Calculated properties

Crystal	Case	Theory	Remark	Result
hydroxylated (-111) surface of monoclinic HfO₂ with 2.3 terminal and 2.3 bridging OH groups per nm²	surface Hf atom (bonded to 6 O, and to N of the adsorbate; 1.5 Å below the adsorbate-free surface's top heavy atom) beside intact adsorbed ZrCp(NMe2)3, 0.76 nm⁻² coverage	r2SCAN on r2SCAN+rVV10 geometries	-	Bader charge on Hf in the ground state 2.66 e; Bader charge on Hf in the core-hole state, including the charge of the hole 2.78 e
α-cristobalite SiO2(101) with 4.9 single silanols per nm²	Hf atom (in C6H20Hf2N3O3; bonded to 3 O, and to 2 O of the surface) of the adsorbed product of the step Hf-O-H* + Hf(NMe2)4 → Hf-O-Hf(NMe2)3* + HNMe2 (earlier: HfCl4 binds at O-H and loses Cl as HCl, then H2O replaces the grafted group's Cl with OH, releasing HCl (three times)), coverage 0.61 per nm²	r2SCAN on r2SCAN+rVV10 geometries	the product may have lower forms; less sure, as electrons probably drifted into a level that the hole pulls down	Bader charge on Hf in the core-hole state, including the charge of the hole 2.75 e; Bader electron gain ΔN of the adsorbate in response to core ionization (overestimates the transferred charge) 0.29
orthorhombic Hf₀.₅Zr₀.₅O₂ thin film between (111)-oriented TiN electrodes	Hf atom (bonded to 7 O at 2.04 to 2.19 Å; 4.9 Å into the orthorhombic Hf0.5Zr0.5O2 from the electrode's outer plane that the polarization points towards) in a stack	DFT-r2SCAN	one small model of the interface; the stack's own moments are left out	Bader charge on Hf in the ground state 2.71 e
bare Rh(111)	Hf atom (bonded to 4 N, and to 3 Rh of the surface) of intact adsorbed Hf(NMe2)4, coverage 1.01 per nm²	r2SCAN on r2SCAN+rVV10 geometries	-	Bader charge on Hf in the ground state 2.23 e; Bader charge on Hf in the core-hole state, including the charge of the hole 2.08 e; Bader electron gain ΔN of the adsorbate in response to core ionization (overestimates the transferred charge) 0.92